crystal  system  method  remark  result
monoclinic HfO2  Mg replacing Hf neighboring S replacing O (Mg_Hf–S_O), +2 charge state, on the oxygen site with 3 hafnium neighbors between 2.04 and 2.14 Å  r²SCAN  -  Bader charge of O (one atom 4.7 Å from the defect's centre) -1.33 e; Bader charge of O (one atom 5.1 Å from the defect's centre) -1.34 e; Bader charge of O (one atom 5.5 Å from the defect's centre) -1.32 e
pristine (0001) facet of hexagonal-phase La2O3  O atom (bonded to C, and to 2 La of the surface) of intact adsorbed acetic acid, adsorbed at a surface density of 0.83 × 10¹⁴ per cm²  r2SCAN on r2SCAN+rVV10 geometries  at best metastable, as a reacted form is lower; a little less sure, as it converged slowly  Bader charge of O (with the core hole, counting its charge) -0.75 e; adsorbate's gain of Bader electrons with the core hole (which overstates the charge transfer) 0.29